DFT results

Within DD-PBE0 on HSE06 geometries, Nb_Zr-Cl_O in monoclinic zirconium(IV) oxide (space group P21/c) (charge 0, spin 1, on the O site with 3 Zr at a mean 2.09 Å, about C1 symmetry, nucleus: Cl with 1 Nb at 2.36 Å, 2 Zr at 2.44 to 2.62 Å and 3 O at 2.65 to 2.71 Å, part of the defect, 2.36 Å from the atom with the most spin) (remark: the isotropic part lacks core polarization) is found to have an isotropic part of the ³⁵Cl hyperfine interaction of -2.46 MHz and a ³⁵Cl dipolar hyperfine constant T (A∥ = a_iso + 2T) of -1.05 MHz.